DFT results

- Y6MoO12 [R-3]: r²SCAN static dielectric constant ε_0 28
- SrZrPb₂O₇ [C2, monoclinic]: MS2 m_h* (harmonic average over directions) 1.900 mₑ
- WP [I4₁md, tetragonal]: optB88-vdW D(E) averaged from about 0.2 eV below to about 0.2 eV above E_F 0.564 states/eV per atom, avg. Fermi velocity v_F 4.499 10⁵ m/s, total energy with respect to the Pnma structure 11.79 meV per atom
- Ca4Mg2Te5S [C2/m]: GGA-PBEsol E_form -1.4 eV/atom
- HfFeIrIn [F-43m, cubic], -2.4% biaxial strain in the (110) plane: HSE (remark: doubtful) computed minimum direct energy gap 0.559 eV
- Ga₂SSe₂ [Cm, monoclinic]: DFT-LDA E_form -0.7 eV/atom
- Pb₃CdSe₄ [C2/m, monoclinic]: r²SCAN (remark: doubtful) electron band mass 0.22 mₑ
- NaFeO₃ [R-3, rhombohedral]: HSE (remark: without LO-TO splitting) top zone-centre optical mode 672 cm^-1